DFT results

When NiPt$_2$Co (space group P2/m) (+1.2% equibiaxial strain in (001)) is calculated with EAM (force field), the energy relative to the unstrained cell is 3.845 meV/atom and the mean in-plane stress, positive in tension is 3.958 GPa. We ran LDA on ordered MgSiP$_{0.5}$Sb$_{0.5}$As (space group C2) (+1.5% equibiaxial strain in (001)) and found that its energy relative to the unstrained cell is 3.387 meV/atom and its mean in-plane stress, positive in tension is 1.499 GPa. When magnesium cyanamide (MgCN$_2$) (space group R$\bar{3}$m) (+1% (11$\bar{2}$0) biaxial strain, out-of-plane dimension fixed) is calculated with r²SCAN, the energy relative to the unstrained cell is 2.015 meV/atom and the mean in-plane stress, positive in tension is 3.285 GPa. We ran WC on copper(III) fluoride (CuF$_3$) (space group R$\bar{3}$c) (+2.4% equibiaxial strain in (10$\bar{1}$0)) and found that its energy relative to the unstrained cell is 4.335 meV/atom and its mean in-plane stress, positive in tension is 2.670 GPa. We ran r²SCAN on ordered MgSe$_{0.25}$Te$_{0.75}$ (space group I$\bar{4}$2m) (+1.6% equibiaxial strain in (001)) and found that its energy relative to the unstrained cell is 1.938 meV/atom and its mean in-plane stress, positive in tension is 0.601 GPa. When Se4O9 (space group R-3) (-3% biaxial strain in the (0001) plane, other dimensions held) is calculated with r²SCAN+D3(BJ)-ATM, the energy relative to the unstrained cell is 8.977 meV/atom and the mean in-plane stress, positive in tension is -4.737 GPa. We ran WC on W$_2$InCsO$_8$ (space group P$\bar{3}$m1) (-3% (10$\bar{1}$0) biaxial strain, out-of-plane dimension fixed) and found that its energy relative to the unstrained cell is 7.608 meV/atom and its mean in-plane stress, positive in tension is -2.153 GPa. When 3R-silver indium oxide (+1.6% equibiaxial strain in (11$\bar{2}$0)) is calculated with PET-OMAD-S (machine-learned potential), the energy relative to the unstrained cell is 5.660 meV/atom and the mean in-plane stress, positive in tension is 3.810 GPa. We ran GGA-PBEsol on Ga$_3$NP$_2$ (space group Imm2) (+1.6% equibiaxial strain in (001)) and found that its energy relative to the unstrained cell is 4.034 meV/atom and its mean in-plane stress, positive in tension is 2.400 GPa. When LN-type zinc metastannate (+3% equibiaxial strain in (11$\bar{2}$0)) is calculated with PET-OMAD-S+D3(BJ) (machine-learned potential), the energy relative to the unstrained cell is 16.35 meV/atom and the mean in-plane stress, positive in tension is 7.523 GPa. When PtRhIrTi (space group Pmmm) (ε_[100] = -1.5%, uniaxial) is calculated with PET-OMAD-S (machine-learned potential), the energy relative to the unstrained cell is 3.095 meV/atom and the uniaxial stress, positive in tension is -4.627 GPa. We ran r²SCAN on ordered MgSnP$_{1.5}$As$_{0.5}$ (space group C2) (+2.25% equibiaxial strain in (001)) and found that its energy relative to the unstrained cell is 7.800 meV/atom and its mean in-plane stress, positive in tension is 2.137 GPa. We ran SevenNet-0+D3(BJ) (machine-learned potential) on PtSnTiS$_6$ (space group R3) (+2.4% equibiaxial strain in (0001)) (remark: doubtful: it relaxed to a cell whose proportions differ from the given one's by over 8%) and found that its energy relative to the unstrained cell is 7.663 meV/atom and its mean in-plane stress, positive in tension is 2.660 GPa. When Mg2CuAlSe4 (space group I-42m) (+1.5% biaxial strain in the (100) plane) is calculated with AM05, the energy relative to the unstrained cell is 1.858 meV/atom and the mean in-plane stress, positive in tension is 0.837 GPa. When γ-Ge3N4 (space group Fd-3m) (+3% uniaxial strain along [111], other dimensions held) is calculated with PET-OMat-S (machine-learned potential), the energy relative to the unstrained cell is 13.47 meV/atom and the uniaxial stress, positive in tension is 13.65 GPa. We ran Stillinger-Weber (force field) on wurtzite cadmium telluride (+1.5% equibiaxial strain in (11$\bar{2}$0)) and found that its energy relative to the unstrained cell is 2.577 meV/atom and its mean in-plane stress, positive in tension is 0.795 GPa.